First-principles data

reaction Sc(Me-amd)Cp2* + H* → ScCp2* + HMe-amd* on Al/Sc-terminated Al3Sc(111), HMe-amd: N,N'-dimethylacetamidine, Me-amd: N,N'-dimethylacetamidinate; harmonic transition-state theory on rev-vdW-DF2 (remark: this method missed its lab check on barriers; only an estimate, as no saddle converged); log10 of the forward rate constant in s⁻¹ (200 °C, per site at unit coverages): -15.1; log10 of the forward rate constant in s⁻¹ (300 °C, per site at unit coverages): -10.2; log10 of the forward rate constant in s⁻¹ (400 °C, per site at unit coverages): -6.7; log10 of the backward rate constant in s⁻¹ (300 °C, per site at unit coverages): -6.8
the reaction HCOO* → HCO* + O* on Ir(111); harmonic transition-state theory on optB88-vdW//rev-vdW-DF2 (remark: the same calculation in rev-vdW-DF2 missed its lab check on barriers); log10 of the forward rate constant in s⁻¹ (200 °C): -2.4; log10 of the forward rate constant in s⁻¹ (300 °C): 0.3; log10 of the forward rate constant in s⁻¹ (400 °C): 2.1; log10 of the backward rate constant in s⁻¹ (300 °C, per site at unit coverages): 4.2
reaction MoCp(CO)2(NO)* → Mo(CO)2(NO)* + (Cp)* on Mo(111); harmonic transition-state theory on RPBE//rev-vdW-DF2 (remark: it probably has a faster way to split); log10 of the forward rate constant in s⁻¹ (200 °C): 7.5; log10 of the forward rate constant in s⁻¹ (300 °C): 8.6; log10 of the forward rate constant in s⁻¹ (400 °C): 9.4; log10 of the backward rate constant in s⁻¹ (300 °C, per site at unit coverages): 4.2; log10 of the reaction probability per collision from the gas (300 °C): 0.0
reaction Ru(EtCp)(dmpd)* + O* → Ru(CH3C(CH)CHC(CH2)CH3)(EtCp)* + OH* on Ru(0001) precovered with 5.0 O per nm², 1.59 nm² cell, dmpd: 2,4-dimethylpentadienyl; harmonic transition-state theory on r²SCAN+rVV10//rev-vdW-DF2 (remark: the same calculation in rev-vdW-DF2 missed its lab check on clean surfaces' barriers; may be too fast, as any rise to the separated fragments isn't counted); log10 of the forward rate constant in s⁻¹ (200 °C, per site at unit coverages): 0.8; log10 of the forward rate constant in s⁻¹ (300 °C, per site at unit coverages): 2.9; log10 of the forward rate constant in s⁻¹ (400 °C, per site at unit coverages): 4.5
reaction Al(CH3CH(CH2)CH3)2(CH3CH(CH3)O)* → Al(CH3CH(CH2)CH3)(CH3CH(CH3)O)* + CH3CH(CH2)CH3* on Al-terminated Al3Ti(110); harmonic transition-state theory on r²SCAN+rVV10//rev-vdW-DF2 (remark: the same calculation in rev-vdW-DF2 missed its lab check on barriers; no saddle, as the path falls straight to the products); log10 of the forward rate constant in s⁻¹ (200 °C): 12.7; log10 of the forward rate constant in s⁻¹ (300 °C): 12.6; log10 of the forward rate constant in s⁻¹ (400 °C): 12.5; log10 of the backward rate constant in s⁻¹ (300 °C, per site at unit coverages): 10.3; log10 of the reaction probability per collision from the gas (300 °C): 0.0
dissociation step *CCO → *CO + *C on the (111) facet of Ni; harmonic transition-state theory on optB88-vdW//rev-vdW-DF2 (remark: the same calculation in rev-vdW-DF2 missed its lab check on barriers); log10 of the forward rate constant in s⁻¹ (200 °C): 2.6; log10 of the forward rate constant in s⁻¹ (300 °C): 4.3; log10 of the forward rate constant in s⁻¹ (400 °C): 5.5; log10 of the backward rate constant in s⁻¹ (300 °C, per site at unit coverages): 2.5
surface reaction Pt(CH3)2* → Pt(CH2)(CH3)* + H* on the Si-terminated PtSi(011) surface (axes b < a < c); harmonic transition-state theory on optB88-vdW//rev-vdW-DF2 (remark: the same calculation in rev-vdW-DF2 missed its lab check on barriers; a pose with a barely broken bond is lower); log10 of the forward rate constant in s⁻¹ (200 °C): -3.1; log10 of the forward rate constant in s⁻¹ (300 °C): -0.4; log10 of the forward rate constant in s⁻¹ (400 °C): 1.5
RhCl(CO)2* dissociation into RhCl(CO)* and CO* on Rh(111) with 6.0 preadsorbed NH per nm², periodic surface cell of 1.01 square nanometres; harmonic transition-state theory on rev-vdW-DF2 (remark: this method missed its lab check on clean surfaces' barriers; the layer rearranges into a higher form than its reference, and a lower one may exist; may be too fast, as any rise to the separated fragments isn't counted); log10 of the forward rate constant in s⁻¹ (200 °C): 8.7; log10 of the forward rate constant in s⁻¹ (300 °C): 9.4; log10 of the forward rate constant in s⁻¹ (400 °C): 10.0; log10 of the reaction probability per collision from the gas (300 °C, if the layer doesn't block it): 0.0
AlHCl2* → AlCl2* + H* on W(110); harmonic transition-state theory on rev-vdW-DF2 (remark: this method missed its lab check on barriers); log10 of the forward rate constant in s⁻¹ (200 °C): 11.6; log10 of the forward rate constant in s⁻¹ (300 °C): 11.9; log10 of the forward rate constant in s⁻¹ (400 °C): 12.1; log10 of the reaction probability per collision from the gas (300 °C): 0.0
Mo(NH2)I2(ad) → Mo(HI)(NH)I(ad) step on the Mo/N termination of β-Mo2N(001); harmonic transition-state theory on rev-vdW-DF2 (remark: this method missed its lab check on barriers; the program warned about an electronic state; the barrier may be far too high, as the path may not begin at the reactant's lowest pose; only an estimate, as no saddle converged); log10 of the forward rate constant in s⁻¹ (200 °C): -13.3; log10 of the forward rate constant in s⁻¹ (300 °C): -8.5; log10 of the forward rate constant in s⁻¹ (400 °C): -5.1; log10 of the backward rate constant in s⁻¹ (300 °C): 7.9
bond scission in SiI4* yielding SiI3* + I* on Si-terminated TiSi(210) (axes chosen so that b < c < a); harmonic transition-state theory on r²SCAN+rVV10//rev-vdW-DF2 (remark: the same calculation in rev-vdW-DF2 missed its lab check on barriers; an adsorbate has partly split; it probably has a faster way to split); log10 of the forward rate constant in s⁻¹ (200 °C): 11.5; log10 of the forward rate constant in s⁻¹ (300 °C): 11.6; log10 of the forward rate constant in s⁻¹ (400 °C): 11.7; log10 of the backward rate constant in s⁻¹ (300 °C, per site at unit coverages): 9.0
MoF_ad → Mo_ad + F_ad on MoSi2(10-11) (hexagonal, Si termination); harmonic transition-state theory on r²SCAN+rVV10//rev-vdW-DF2 (remark: the same calculation in rev-vdW-DF2 missed its lab check on barriers; the saddle has no imaginary mode on a rigid slab; an earlier saddle may be higher); log10 of the forward rate constant in s⁻¹ (200 °C): 0.7; log10 of the forward rate constant in s⁻¹ (300 °C): 2.8; log10 of the forward rate constant in s⁻¹ (400 °C): 4.2; log10 of the backward rate constant in s⁻¹ (300 °C, per site at unit coverages): 10.1
CH3CHCH2* → CH3CHCH* + H* on the Si-terminated C54-TiSi2(111) surface; harmonic transition-state theory on RPBE//rev-vdW-DF2 (remark: the reactant is unbound in this method, so this means little); log10 of the forward rate constant in s⁻¹ (200 °C): 5.5; log10 of the forward rate constant in s⁻¹ (300 °C): 6.9; log10 of the forward rate constant in s⁻¹ (400 °C): 7.8
the reaction Mo(PF3)4* → Mo(PF3)3* + PF3* on Si-terminated Mo3Si(110); harmonic transition-state theory on r²SCAN+rVV10//rev-vdW-DF2 (remark: the same calculation in rev-vdW-DF2 missed its lab check on barriers); log10 of the forward rate constant in s⁻¹ (200 °C): 2.8; log10 of the forward rate constant in s⁻¹ (300 °C): 4.8; log10 of the forward rate constant in s⁻¹ (400 °C): 6.3; log10 of the backward rate constant in s⁻¹ (300 °C, per site at unit coverages): -6.8
PF2* → PF* + F* on Co(0001); harmonic transition-state theory on optB88-vdW//rev-vdW-DF2 (remark: the same calculation in rev-vdW-DF2 missed its lab check on barriers); log10 of the forward rate constant in s⁻¹ (200 °C): 5.4; log10 of the forward rate constant in s⁻¹ (300 °C): 6.8; log10 of the forward rate constant in s⁻¹ (400 °C): 7.7; log10 of the backward rate constant in s⁻¹ (300 °C, per site at unit coverages): 5.8
the reaction TaBr5* + AlCl3* → AlBrCl3* + TaBr4* on Al-terminated Al3Ta(110); harmonic transition-state theory on optB88-vdW//rev-vdW-DF2 (remark: the same calculation in rev-vdW-DF2 missed its lab check on barriers; close to its periodic image, so may depend on the cell's size; further bonds break past the saddle); log10 of the forward rate constant in s⁻¹ (200 °C, per site at unit coverages): 6.5; log10 of the forward rate constant in s⁻¹ (300 °C, per site at unit coverages): 7.5; log10 of the forward rate constant in s⁻¹ (400 °C, per site at unit coverages): 8.1; log10 of the backward rate constant in s⁻¹ (300 °C, per site at unit coverages): -0.1